{"formula": "Y2Cl2I3Br", "sg": "P1", "xc": "PET-OMat-S+D3(BJ) (machine-learned potential)", "bulk modulus B [GPa]": 10}
{"formula": "Mg2Cd2ZnTe5", "sg": "R3m", "xc": "PET-OMat-S (machine-learned potential)", "bulk modulus B [GPa]": 35}
{"formula": "Ge3S5Te", "sg": "P31m", "xc": "rVV10", "bulk modulus B [GPa]": 39}
{"formula": "LuC8", "sg": "P6/mmm", "xc": "DFT (PBEsol)", "bulk modulus B [GPa]": 198}
{"formula": "MgRh2In", "sg": "P4/mmm", "xc": "PET-OMat-S (machine-learned potential)", "bulk modulus B [GPa]": 135}
{"formula": "CsRbCa2As2", "sg": "P4mm", "xc": "DFT (PBEsol)", "bulk modulus B [GPa]": 22}
{"formula": "MnFeTe2", "sg": "P-4m2", "xc": "rVV10", "remark": "doubtful: the cells may be in different spin or electronic states, so their differences needn't come from the stated change", "bulk modulus B [GPa]": 43}
{"formula": "BaAuGaSn2", "sg": "I4mm", "xc": "PET-OMat-S (machine-learned potential)", "bulk modulus B [GPa]": 49}
{"formula": "Y2RuSi", "sg": "Amm2", "xc": "MACE-MPA-0 (machine-learned potential)", "bulk modulus B [GPa]": 76}
{"formula": "VMoIr6", "sg": "Fm-3m", "xc": "PET-OMAD-S (machine-learned potential)", "bulk modulus B [GPa]": 341}
{"formula": "AuHg2InTe4", "sg": "I-42m", "xc": "DFT (PBEsol)", "bulk modulus B [GPa]": 46}
{"formula": "RbYIn2Br6", "sg": "R3", "xc": "SevenNet-0 (machine-learned potential)", "bulk modulus B [GPa]": 12}
{"formula": "MnGeF6", "sg": "P-1", "xc": "DFT (PBEsol)", "bulk modulus B [GPa]": 19}
{"formula": "PdNiCuSn", "sg": "I-4m2", "xc": "DFT (PBEsol)", "bulk modulus B [GPa]": 170}
{"formula": "Sn3S2I2", "sg": "C2/m", "xc": "PET-MAD-S 1.6 (machine-learned potential)", "bulk modulus B [GPa]": 18}
{"formula": "HfTi2ZrN4", "sg": "P3m1", "xc": "DFT (PBEsol)", "bulk modulus B [GPa]": 276}